{"formula": "an isolated pair of neutral B and Bi atoms", "case": "lowest electronic state found", "xc": "scalar-relativistic r2SCAN", "HOMO energy at 1.8 Å [eV]": -5.74, "HOMO energy at 2 Å [eV]": -5.38}
{"formula": "isolated neutral Ge–Ta diatomic system", "case": "lowest electronic state found", "xc": "scalar-relativistic r2SCAN", "HOMO energy at 0.8 Å [eV]": -4.78, "HOMO energy at 0.9 Å [eV]": -4.04, "HOMO energy at 1 Å [eV]": -4.60, "HOMO energy at 1.1 Å [eV]": -4.69, "HOMO energy at 1.2 Å [eV]": -4.77, "HOMO energy at 1.3 Å [eV]": -4.30}
{"formula": "isolated neutral Ne–Se diatomic system", "case": "lowest electronic state found", "xc": "scalar-relativistic r2SCAN", "HOMO energy at 1 Å [eV]": -4.87, "HOMO energy at 1.1 Å [eV]": -4.94, "HOMO energy at 1.2 Å [eV]": -5.05, "HOMO energy at 1.3 Å [eV]": -5.19, "HOMO energy at 1.4 Å [eV]": -5.34, "HOMO energy at 1.5 Å [eV]": -5.47}
{"formula": "an isolated pair of neutral Ar and Os atoms", "case": "lowest electronic state found", "xc": "scalar-relativistic r2SCAN", "HOMO energy at 0.7 Å [eV]": -7.00, "HOMO energy at 0.8 Å [eV]": -5.92, "HOMO energy at 0.9 Å [eV]": -5.32, "HOMO energy at 1 Å [eV]": -5.28, "HOMO energy at 1.1 Å [eV]": -5.43, "HOMO energy at 1.2 Å [eV]": -5.23}
{"formula": "isolated neutral O–Cs diatomic system", "case": "lowest electronic state found", "xc": "scalar-relativistic r2SCAN", "HOMO energy at 1.8 Å [eV]": -4.82, "HOMO energy at 2 Å [eV]": -4.97}
{"formula": "isolated neutral Co–Zn diatomic system", "case": "lowest electronic state found", "xc": "scalar-relativistic r2SCAN", "HOMO energy at 0.6 Å [eV]": -6.51, "HOMO energy at 0.7 Å [eV]": -6.54, "HOMO energy at 0.8 Å [eV]": -5.43, "HOMO energy at 0.9 Å [eV]": -4.81, "HOMO energy at 1 Å [eV]": -4.30, "HOMO energy at 1.1 Å [eV]": -4.10}
{"formula": "isolated neutral Li–Ba diatomic system", "case": "lowest electronic state found", "xc": "scalar-relativistic r2SCAN", "HOMO energy at 1.4 Å [eV]": -3.12, "HOMO energy at 1.5 Å [eV]": -3.09, "HOMO energy at 1.6 Å [eV]": -3.07, "HOMO energy at 1.8 Å [eV]": -3.00, "HOMO energy at 2 Å [eV]": -2.88, "HOMO energy at 2.2 Å [eV]": -2.69}
{"formula": "isolated neutral Ge–As diatomic system", "case": "lowest electronic state found", "xc": "scalar-relativistic r2SCAN", "HOMO energy at 0.6 Å [eV]": -2.11, "HOMO energy at 0.7 Å [eV]": -2.19, "HOMO energy at 0.8 Å [eV]": -2.33, "HOMO energy at 0.9 Å [eV]": -2.77, "HOMO energy at 1 Å [eV]": -3.33, "HOMO energy at 1.1 Å [eV]": -3.91}
{"formula": "isolated neutral Mg–Y diatomic system", "case": "lowest electronic state found", "xc": "scalar-relativistic r2SCAN", "HOMO energy at 1.1 Å [eV]": -3.27, "HOMO energy at 1.2 Å [eV]": -3.43, "HOMO energy at 1.3 Å [eV]": -3.10, "HOMO energy at 1.4 Å [eV]": -2.91, "HOMO energy at 1.5 Å [eV]": -2.79, "HOMO energy at 1.6 Å [eV]": -2.70}
{"formula": "isolated neutral H–Mo diatomic system", "case": "lowest electronic state found", "xc": "scalar-relativistic r2SCAN", "HOMO energy at 1.2 Å [eV]": -4.65, "HOMO energy at 1.3 Å [eV]": -4.75, "HOMO energy at 1.4 Å [eV]": -4.84}
{"formula": "an isolated pair of neutral Al and Te atoms", "case": "lowest electronic state found", "xc": "scalar-relativistic r2SCAN", "HOMO energy at 0.2 Å [eV]": -3.10, "HOMO energy at 0.25 Å [eV]": -4.35, "HOMO energy at 0.3 Å [eV]": -5.72, "HOMO energy at 0.35 Å [eV]": -1.67, "HOMO energy at 0.4 Å [eV]": -1.72, "HOMO energy at 0.45 Å [eV]": -2.17}
{"formula": "isolated neutral As–In diatomic system", "case": "lowest electronic state found", "xc": "scalar-relativistic r2SCAN", "HOMO energy at 1.3 Å [eV]": -6.67, "HOMO energy at 1.4 Å [eV]": -6.46, "HOMO energy at 1.5 Å [eV]": -6.26, "HOMO energy at 1.6 Å [eV]": -6.07, "HOMO energy at 1.8 Å [eV]": -5.72, "HOMO energy at 2 Å [eV]": -5.30}
{"formula": "an isolated pair of neutral C and Os atoms", "case": "lowest electronic state found", "xc": "scalar-relativistic r2SCAN", "HOMO energy at 0.2 Å [eV]": -3.67, "HOMO energy at 0.25 Å [eV]": -3.66, "HOMO energy at 0.3 Å [eV]": -3.71, "HOMO energy at 0.35 Å [eV]": -3.93, "HOMO energy at 0.4 Å [eV]": -4.15, "HOMO energy at 0.45 Å [eV]": -4.23}
{"formula": "an isolated pair of neutral As and Os atoms", "case": "lowest electronic state found", "xc": "scalar-relativistic r2SCAN", "HOMO energy at 0.8 Å [eV]": -3.50, "HOMO energy at 0.9 Å [eV]": -3.71, "HOMO energy at 1 Å [eV]": -3.73, "HOMO energy at 1.1 Å [eV]": -3.82, "HOMO energy at 1.2 Å [eV]": -4.80, "HOMO energy at 1.3 Å [eV]": -4.81}
{"formula": "isolated neutral Ca–Tl diatomic system", "case": "lowest electronic state found", "xc": "scalar-relativistic r2SCAN", "HOMO energy at 2.2 Å [eV]": -3.79, "HOMO energy at 2.4 Å [eV]": -3.55, "HOMO energy at 2.6 Å [eV]": -3.35, "HOMO energy at 2.8 Å [eV]": -3.50}
{"formula": "isolated neutral Cr–Ta diatomic system", "case": "lowest electronic state found", "xc": "scalar-relativistic r2SCAN", "HOMO energy at 1.3 Å [eV]": -3.35, "HOMO energy at 1.4 Å [eV]": -3.60, "HOMO energy at 1.5 Å [eV]": -3.65, "HOMO energy at 1.6 Å [eV]": -4.04, "HOMO energy at 1.8 Å [eV]": -3.86, "HOMO energy at 2 Å [eV]": -3.71}
{"formula": "isolated neutral Y–Ta diatomic system", "case": "lowest electronic state found", "xc": "scalar-relativistic r2SCAN", "HOMO energy at 1.4 Å [eV]": -3.73, "HOMO energy at 1.5 Å [eV]": -3.58, "HOMO energy at 1.6 Å [eV]": -3.28, "HOMO energy at 1.8 Å [eV]": -2.85, "HOMO energy at 2 Å [eV]": -3.42, "HOMO energy at 2.2 Å [eV]": -3.22}
{"formula": "isolated neutral Na–Tl diatomic system", "case": "lowest electronic state found", "xc": "scalar-relativistic r2SCAN", "HOMO energy at 1.2 Å [eV]": -4.09, "HOMO energy at 1.3 Å [eV]": -3.81, "HOMO energy at 1.4 Å [eV]": -3.62, "HOMO energy at 1.5 Å [eV]": -3.49, "HOMO energy at 1.6 Å [eV]": -3.38, "HOMO energy at 1.8 Å [eV]": -3.21}
{"formula": "isolated neutral Na–Cl diatomic system", "case": "lowest electronic state found", "xc": "scalar-relativistic r2SCAN", "HOMO energy at 0.125 Å [eV]": -3.72, "HOMO energy at 0.15 Å [eV]": -4.02, "HOMO energy at 0.2 Å [eV]": -4.46, "HOMO energy at 0.25 Å [eV]": -4.65, "HOMO energy at 0.3 Å [eV]": -4.56, "HOMO energy at 0.35 Å [eV]": -5.06}
{"formula": "isolated neutral N–Au diatomic system", "case": "lowest electronic state found", "xc": "scalar-relativistic r2SCAN", "HOMO energy at 1.1 Å [eV]": -4.96, "HOMO energy at 1.2 Å [eV]": -5.23, "HOMO energy at 1.3 Å [eV]": -5.56, "HOMO energy at 1.4 Å [eV]": -5.88, "HOMO energy at 1.5 Å [eV]": -6.18, "HOMO energy at 1.6 Å [eV]": -6.45}
{"formula": "isolated neutral C–Ag diatomic system", "case": "lowest electronic state found", "xc": "scalar-relativistic r2SCAN", "HOMO energy at 1.6 Å [eV]": -5.20, "HOMO energy at 1.8 Å [eV]": -5.15}
{"formula": "isolated neutral V–Te diatomic system", "case": "lowest electronic state found", "xc": "scalar-relativistic r2SCAN", "HOMO energy at 0.3 Å [eV]": -5.08, "HOMO energy at 0.35 Å [eV]": -5.57, "HOMO energy at 0.4 Å [eV]": -5.04, "HOMO energy at 0.45 Å [eV]": -6.00, "HOMO energy at 0.5 Å [eV]": -4.99, "HOMO energy at 0.6 Å [eV]": -4.09}
{"formula": "an isolated pair of neutral He and Mo atoms", "case": "lowest electronic state found", "xc": "scalar-relativistic r2SCAN", "HOMO energy at 0.07 Å [eV]": -4.34, "HOMO energy at 0.1 Å [eV]": -4.26, "HOMO energy at 0.125 Å [eV]": -4.27, "HOMO energy at 0.15 Å [eV]": -4.31, "HOMO energy at 0.2 Å [eV]": -4.44, "HOMO energy at 0.25 Å [eV]": -4.47}
{"formula": "isolated neutral Li–Se diatomic system", "case": "lowest electronic state found", "xc": "scalar-relativistic r2SCAN", "HOMO energy at 0.1 Å [eV]": -2.39, "HOMO energy at 0.125 Å [eV]": -2.35, "HOMO energy at 0.15 Å [eV]": -2.33, "HOMO energy at 0.2 Å [eV]": -2.37, "HOMO energy at 0.25 Å [eV]": -2.40, "HOMO energy at 0.3 Å [eV]": -2.42}